First-principles data

Q: What does a calculation of effective masses (r2SCAN on HSE06+D3's structure, without spin-orbit coupling) give for NbRbOCl$_4$ in C2?
A: The m$_h$* along the lightest direction is 1.81 m0, the highest hole effective mass in any crystal direction is 9.54 m0, the VB1–VB2 splitting at the VBM is 0.12 eV, the minimum CB to CB+1 separation ΔE$_{min}$ around the CBM is 0.71 eV and the smallest energy separation to the next band among states near the valence band maximum is 0.01 eV.

Q: What does a calculation of effective masses (r2SCAN on HSE06's structure, without spin-orbit coupling) give for thortveitite-type indium disilicate?
A: The m$_h$* along the lightest direction is 2.42 m0, the highest hole effective mass in any crystal direction is 23.43 m0, the VB1–VB2 splitting at the VBM is 0.40 eV, the minimum CB to CB+1 separation ΔE$_{min}$ around the CBM is 3.43 eV and the smallest energy separation to the next band among states near the valence band maximum is 0.00 eV.

Q: What does a calculation of effective masses (r2SCAN on HSE06+D3's structure, without spin-orbit coupling) give for BaRbAs in P6$_3$/mmc?
A: The m$_h$* along the lightest direction is 0.13 m0, the highest hole effective mass in any crystal direction is 0.47 m0, the VB1–VB2 splitting at the VBM is 1.15 eV, the minimum CB to CB+1 separation ΔE$_{min}$ around the CBM is 0.34 eV and the smallest energy separation to the next band among states near the valence band maximum is 1.01 eV.

Q: What does a calculation of effective masses (r2SCAN on HSE06+D3's structure, without spin-orbit coupling) give for zirconium diselenide in P-3m1?
A: The m$_h$* along the lightest direction is 0.16 m0, the highest hole effective mass in any crystal direction is 1.42 m0, the VB1–VB2 splitting at the VBM is 0.23 eV, the minimum CB to CB+1 separation ΔE$_{min}$ around the CBM is 2.35 eV, the smallest energy separation to the next band among states near the valence band maximum is 0.14 eV and the average effective mass of the heavier carrier (r2SCAN) is 0.49 m0.